Simulation summary

Compound, Space group, System, Functional, Result
orthorhombic Cs₂Pt₃S₂Se₂, Fmm2, +1.5% uniaxial strain along [100], PBEsol, longest distance from Pt to its first shell of neighbours 2.465 Å; mean transverse strain -0.549 %
orthorhombic PtIrSi₂, Pmn2₁, -2% biaxial strain in the (001) plane, PBEsol, longest distance from Pt to its first shell of neighbours 3.001 Å; strain normal to the (001) plane 1.827 %